{"formula": "gas-phase dissociative ionization e⁻ + AlBr3(thf) → AlBr2(thf) + Br⁺ + 2 e⁻", "case": "thf: tetrahydrofuran", "xc": "PBE0-D3(BJ)//ωB97X-D3(BJ)", "remark": "not checked against measurements", "thermochemical threshold energy at 0 K [eV]": 16.23}
{"formula": "cubic yttrium sesquioxide", "case": "carbon in an interstitial position", "xc": "HSE06 hybrid DFT", "remark": "a lower state may be missing; this method missed its lab check", "highest stable charge [e]": 4, "lowest stable charge [e]": -2}
{"formula": "gaseous CF2CFCF2", "case": "name: pentafluoroallyl radical", "xc": "ωB97M-V without VV10//ωB97X-D3(BJ)", "remark": "not checked against measurements", "mean static electronic polarizability [Å³]": 6.61}
{"formula": "post-reactive complex for WCl6 + Zn(C2H5)2 → W(C2H5)Cl5 + Zn(C2H5)Cl (ligand exchange, gas phase)", "case": "in the singlet electronic state", "xc": "PBE0-D3(BJ)//ωB97X-D3(BJ)", "remark": "not checked against measurements", "enthalpy at 298 K relative to the separated reactants [kJ/mol]": -99.8}
{"formula": "restructured amorphous SiO2 surface bearing free OH groups following uptake of 4.1 HCl per nm²", "case": "reaction HCl(g) → HCl(surface, split or whole), surface unit cell of 1.45 nm²", "xc": "HSE06//r²SCAN+rVV10", "remark": "not checked against measurements; a rebuilt layer, which a real surface needn't reach; its edge-sharing tetrahedra may be unusually reactive; one patch of a glass that a learned potential made", "mean reaction energy (from zero up to this coverage) [eV]": -0.74, "mean reaction energy (from 2.8 per nm² up to this coverage) [eV]": -0.47}
{"formula": "the gas-phase dissociation Rh(hfac)(C2H4)⁻ → Rh(C2H4)⁻ + hfac", "case": "hfac: hexafluoroacetylacetonato", "xc": "ωB97M-V//ωB97X-D3(BJ)", "remark": "not checked against measurements; spin-contaminated", "dissociation energy at 0 K [eV]": 5.22}
{"formula": "NH2 adsorbed on AlN(0001), with NH2 on three in four of the top Al atoms and NH3 on the rest", "case": "molecular adsorption, coverage 1.00 nm⁻²", "xc": "r²SCAN+rVV10", "remark": "not checked against measurements; the slab has an unscreened polarization field", "adsorption energy (negative if bound) [eV]": -0.23}
{"formula": "gas-phase ion-pair dissociation e⁻ + RhOF → RhO⁺ + F⁻ + e⁻", "xc": "CCSD(T)//ωB97X-D3(BJ)", "remark": "not checked against measurements; some of this molecule's thresholds have a large triples correction", "thermochemical threshold energy at 0 K [eV]": 9.43}
{"formula": "crystalline LiF", "sg": "Fm-3m", "case": "etch reaction LiF(s) + HCl(g) → LiCl(g) + HF(g)", "xc": "RPBE//r²SCAN+rVV10", "remark": "only r2SCAN+rVV10 has a lab check's verdict", "overall reaction energy per atom removed [eV]": 2.03}
{"formula": "single F-for-O substitution in an amorphous oxide with cation composition In:Ga:Zn = 3:1:2", "case": "at an O site with original In–O bond lengths of 2.03, 2.05 and 2.08 Å", "xc": "HSE06 (relaxed in HSE06)", "remark": "a learned potential made the glass; not checked against measurements; one site in one model", "transition level below conduction band (+1/-1) [eV]": -0.83}
{"formula": "reaction CCHC* → CHC* + C* on Ru(0001) precovered with 3.9 CO per nm²", "case": "1.02 nm² surface supercell", "xc": "RPBE//rev-vdW-DF2", "remark": "not checked against measurements", "reaction energy (each species adsorbed separately) [eV]": -0.07}
{"formula": "TaRuP", "sg": "Pnma, orthorhombic", "case": "after r2SCAN structural relaxation, unit cell with b < a < c", "xc": "DFT (PBEsol)", "product ρλ of resistivity and mean free path (constant mean free path, along a) [×10⁻¹⁶ Ω m²]": 35.2, "product ρλ of resistivity and mean free path (constant mean free path, along b) [×10⁻¹⁶ Ω m²]": 30.5, "product ρλ of resistivity and mean free path (constant mean free path, along c) [×10⁻¹⁶ Ω m²]": 62.6, "product ρλ of resistivity and mean free path (constant mean free path, from the conductivity's mean over directions) [×10⁻¹⁶ Ω m²]": 38.9}
{"formula": "gas-phase DEA channel IrO2(OH) + e⁻ → IrO2 + OH⁻", "xc": "B2GP-PLYP-D3(BJ)//ωB97X-D3(BJ)", "remark": "not checked against measurements", "thermochemical threshold energy at 0 K [eV]": 1.90}
{"formula": "Cl⁻ production by DEA to gas-phase SnHCl2 with SnHCl as the neutral fragment", "xc": "ωB97M-V//ωB97X-D3(BJ)", "remark": "not checked against measurements", "thermochemical threshold energy at 0 K [eV]": -1.13}
{"formula": "InGaZnO4 with an amorphous structure", "case": "Ga atom (bonded to 4 O; 3.36 Å from the defect) at an O vacancy holding two H (charge 0; as two H on metals; the missing O was bonded to 3 In and 1 Ga; nearest metals Ga at 1.7 Å, In at 2.1 Å, In at 2.3 Å, In at 2.6 Å and Zn at 3.4 Å)", "xc": "r2SCAN meta-GGA", "remark": "not checked against measurements; a learned potential made the glass; with the core hole its sign may differ", "initial-state Ga 1s binding-energy shift (relative to its element's mean in the defect-free film) [eV]": -0.14, "initial-state Ga 1s binding-energy shift (relative to the same atom without the defect) [eV]": -0.22}
{"formula": "HCl/Si(100) at a coverage of 3.4 HCl per nm² (starting from the clean p(2×2) buckled-dimer surface)", "case": "recoil ejection of Cl from the surface, 1.18 nm² slab at 0 K, outermost Cl launched along the outward normal, 1 bond to substrate Si", "xc": "RPBE on r²SCAN geometries", "remark": "the same calculation in r2SCAN missed its lab check on differences between elements' cohesive energies", "frozen-atom removal energy (to take neutral Cl far away with every atom frozen) [eV]": 3.87}
{"formula": "OH-terminated amorphous Al2O3 (7.2 OH nm⁻²)", "case": "reaction MoCl5 → MoCl4* + Cl* at a full inhibitor layer of 1,2,4-triazole (bound by triazole + OH* → C2H2N3* + H2O; 2.7 per nm²), 1.11 nm² surface unit cell", "xc": "rev-vdW-DF2//r²SCAN+rVV10", "remark": "not checked against measurements; from a constrained structure, not a true saddle; one patch of a glass that a learned potential made; the slab has a lower form; the top may be a constrained point on the way into the layer", "transition-state energy (relative to the separated reactants) [eV]": -0.57, "activation barrier (from the adsorbed state) [eV]": 0.96, "shift of the transition-state energy by the inhibitor (inhibited less uninhibited surface, each at its best site) [eV]": 0.84}
{"formula": "reaction Ir(acac)* + O* → Ir* + CH3C(O)2CHC(CH3)O* on Ir(211)", "case": "acac: acetylacetonate", "xc": "RPBE//rev-vdW-DF2", "remark": "the barrier may be too low, as DFT didn't follow the whole path; only an estimate, as no saddle converged", "activation barrier from the separately adsorbed reactants [eV]": 1.61}
{"formula": "amorphous Ga-Zn-O with Ga:Zn = 2:1", "case": "O atom (bonded to 3 Ga; 3.00 Å from the defect) at interstitial H (charge +1; as a hydroxyl; nearest metals Ga at 2.4 Å, Zn at 2.5 Å, Ga at 2.7 Å, Ga at 2.8 Å and Zn at 2.8 Å)", "xc": "r2SCAN meta-GGA", "remark": "such values missed their lab check; a learned potential made the glass", "quadrupole coupling C_Q of ¹⁷O [MHz]": 5.66, "field-gradient asymmetry η": 0.05}
{"formula": "amorphous Al2O3 on amorphous InGaZn4O7", "case": "Zn atom (bonded to 1 H at 1.80 Å and 3 O at 1.90 to 2.15 Å; bonded to the added H; 0.1 Å into the amorphous InGaZn4O7 from the interface) at an O vacancy with added 2 H (charge +2; 0.1 Å into the amorphous Al2O3 from the interface) in a stack", "xc": "r²SCAN ΔSCF on HSE06 geometries", "remark": "atoms' shifts narrowly missed their lab check; one small model of the interface; includes a wider rearrangement of the stack; atoms move off their sites", "core-level Zn 2p binding-energy shift (relative to the mean line inside the amorphous InGaZn4O7 without the defect) [eV]": 1.06}
{"formula": "diamond-cubic Ge", "sg": "Fd-3m", "case": "vacancy of Ge next to interstitial O, at the measured lattice, charge -1, spin 1/2, about Cs symmetry, nucleus: Ge with 3 Ge at 2.46 to 2.55 Å, with the most spin", "xc": "r²SCAN on HSE06 geometries", "remark": "probably depends on the cell's size; sensitive to the k-mesh", "net spin on the atom (in its Voronoi cell) [electrons]": 0.185}
{"formula": "wurtzite GaN", "sg": "P63mc", "case": "Si on N's site, net spin 1 μB at charge +2 and 2 μB at charge +1, in a metastable form at charge +1", "xc": "DD-r²SCAN", "remark": "it has rearranged away from the named sites; one charge is never the lowest (negative U); the same atoms are lower as another defect", "transition level above valence band (+2/+1) [eV]": 2.55, "transition level below conduction band (+2/+1) [eV]": 1.14, "measured": "GaN (P63mc): defect level below the conduction band = 30.4 meV (for Si, donor, from 1s-2p transition at zero field, magneto-optical absorption), defect level below the conduction band = 29 meV (for Si, donor, from zero-field 1s-2p transition energy taken as 3/4 of binding energy, magneto-optical 1s-2p+ absorption)"}
{"formula": "SiHCl2 adsorbed on Si-terminated CoSi2(111) precovered with 5.4 SiCl per nm²", "case": "1.12 nm² cell", "xc": "RPBE//rev-vdW-DF2", "remark": "the same calculation in rev-vdW-DF2 missed its lab check on clean surfaces", "formation energy (against HCl(g), SiH4(g) and H2(g)) [eV]": -0.98, "change in adsorption energy from the clean surface (positive if weaker) [eV]": 0.75}
{"formula": "polar orthorhombic (Pca21) ZrO2 with Sr on 3.12% of the cation sites and compensating vacancies on 1.56% of the O sites", "case": "(001) film at -3% biaxial strain, one quasi-random Zr31SrO63 cell, uniform polarization reversal through the tetragonal structure", "xc": "DFT (PBEsol)", "remark": "the same calculation in r2SCAN+rVV10 missed its lab check; real films switch at far lower fields", "intrinsic coercive field from the path's steepest slope (forward) [MV/cm]": 8.3, "intrinsic coercive field from the path's steepest slope (backward) [MV/cm]": 7.1}